Calculated properties

r²SCAN gives Ga$_8$In$_3$GdF$_{36}$ (P321) a modulus of rigidity (G) of 33 GPa and a modulus of elasticity of 72 GPa.

r²SCAN predicts that Tl8Ge5O14 (R-3c) has a modulus of rigidity (G) of 11 GPa and a modulus of elasticity of 29 GPa.

r²SCAN gives Sc$_2$Sr$_2$GeO$_3$ (P4/nmm) a modulus of rigidity (G) of 35 GPa and a modulus of elasticity of 90 GPa.

r²SCAN predicts that OsRu$_3$Si$_4$ (Im$\bar{3}$m) has a modulus of rigidity (G) of 128 GPa and a modulus of elasticity of 335 GPa.

r2SCAN+rVV10 predicts that MoTe$_2$O$_7$ (P2$_1$/c) has a modulus of rigidity (G) of 23 GPa and a modulus of elasticity of 57 GPa.

r2SCAN+rVV10 predicts that La3InO6 (Cmc21) has a modulus of rigidity (G) of 46 GPa and a modulus of elasticity of 122 GPa.

r²SCAN predicts that Mn$_{13}$Ge$_2$ (P$\bar{1}$) has a modulus of rigidity (G) of 43 GPa and a modulus of elasticity of 110 GPa.

GGA-PBEsol predicts that UCr4C4 (I4/m) has a modulus of rigidity (G) of 135 GPa and a modulus of elasticity of 342 GPa.

r²SCAN predicts that Ge$_2$Ru$_3$O$_{10}$ (Cmmm) has a modulus of rigidity (G) of 111 GPa and a modulus of elasticity of 291 GPa.

r²SCAN gives Ru$_2$CuCl$_6$ (Cm) a modulus of rigidity (G) of 19 GPa and a modulus of elasticity of 49 GPa.

r²SCAN predicts that ReTaSi$_4$ (P6$_4$22) has a modulus of rigidity (G) of 153 GPa and a modulus of elasticity of 374 GPa.

r²SCAN predicts that IrRu$_2$Re (Cmcm) has a modulus of rigidity (G) of 229 GPa and a modulus of elasticity of 570 GPa.

r2SCAN+rVV10 predicts that Li2ZnSnS4 (Pmn21) has a modulus of rigidity (G) of 19 GPa and a modulus of elasticity of 51 GPa.

r²SCAN predicts that MnRu3Ga4 (R-3m) has a modulus of rigidity (G) of 85 GPa and a modulus of elasticity of 223 GPa.

r²SCAN predicts that Er3Ru2Ge3 (Cmcm) has a modulus of rigidity (G) of 64 GPa and a modulus of elasticity of 161 GPa.

r²SCAN gives WP$_8$O$_{14}$ (R$\bar{3}$m) a modulus of rigidity (G) of 39 GPa and a modulus of elasticity of 88 GPa.

r²SCAN gives cubic PbCsCl$_3$ (Pm$\bar{3}$m) a modulus of rigidity (G) of 10 GPa and a modulus of elasticity of 28 GPa. In experiments on PbCsCl3 (Pm-3m), the shear modulus is 5.67 GPa (cubic perovskite, single crystal, 323 K, isotropic Hill average from single-crystal elastic constants, ultrasonic pulse).

r²SCAN predicts that RhMnB$_2$ (Amm2) has a modulus of rigidity (G) of 124 GPa and a modulus of elasticity of 316 GPa.

r²SCAN gives NpAgO$_4$ (P2$_1$/c) a modulus of rigidity (G) of 17 GPa and a modulus of elasticity of 48 GPa.

r²SCAN predicts that Cu$_5$La$_3$ (R$\bar{3}$m) has a modulus of rigidity (G) of 15 GPa and a modulus of elasticity of 40 GPa.

GGA-PBEsol gives Hf$_4$CdB$_6$Bi (P3m1) a modulus of rigidity (G) of 74 GPa and a modulus of elasticity of 185 GPa.

r²SCAN predicts that CuSrGe (P6$_3$/mmc) has a modulus of rigidity (G) of 28 GPa and a modulus of elasticity of 72 GPa.

GGA-PBEsol predicts that Ti$_3$Zr$_2$N$_6$ (C2/m) has a modulus of rigidity (G) of 150 GPa and a modulus of elasticity of 374 GPa.

r²SCAN gives Sm2HfN3 (P-3m1) a modulus of rigidity (G) of 133 GPa and a modulus of elasticity of 326 GPa.